Simulation summary

RPA+ on r2SCAN's orbitals gives interstitial vanadium diffusion in gallium phosphide (zinc-blende, neutral, unpaired electrons: 5) a three-dimensional diffusion barrier of 0.93 eV.